Simulation summary

With DFT (PBEsol), we obtain for trigonal CoPdMn (P-3m1, No. 164) (remark: not the ground state; doubtful) a DOS within ~0.2 eV of EF of 1.319 states/eV per atom and a largest atomic spin magnetic moment of 3.257 μB.